Calculated properties

Au on Si's site with added H near the interface of Si4O5N2 on Si(001), 3.4 Å into the Si from interface 1
functional: HSE
remark: one site in one model; not checked against measurements
binding energy referenced to interstitial hydrogen 5.5 Å inside the silicon (positive when bound, Fermi level at the silicon valence band edge): 0.81 eV
BE vs. interstitial H at depth 5.5 Å in Si (EF at Si midgap, positive = bound): 1.42 eV
H binding energy referenced to an interstitial site 5.5 Å inside the Si (Fermi energy at the CBM of Si, positive if favorable): 1.23 eV